Computed values

With r2SCAN-D4/SMD//B3LYP-D4, we obtain for Zr–O bond cleavage in Zr(OH)3-OZr(OH)3 (a cluster model of ZrO2) by OH⁻ in aqueous solution (reactants plus 3 explicit H2O, etchant conc. 1 M, hydrolysis route) (remark: this method missed its lab check; the change with temperature is unreliable; the metal has fewer neighbors than in many solids, so may react far more easily than its film; the metal may hold too few waters; ωB97M-V's barriers on metals are below measured ones; forms with a further bridge, which can be much lower, were left out) a log₁₀(k_TST/s⁻¹) per bond (80 °C, [etchant] = 1 M) of 6.6.